## the gas-phase ion-pair formation e⁻ + AlMeI → AlI⁺ + CH3⁻ + e⁻
PBE0-D3(BJ)//ωB97X-D3(BJ) results
remark: not checked against measurements
0 K thermochemical limit for the reaction: 10.33 eV

## *SiH2CH2CHCH2 → *CH2CHCH2 + *SiH2 on the Si-terminated (111) facet of CoSi2
rev-vdW-DF2 results
remark: this method missed its lab check
transition-state energy relative to the adsorbed reactant: 0.39 eV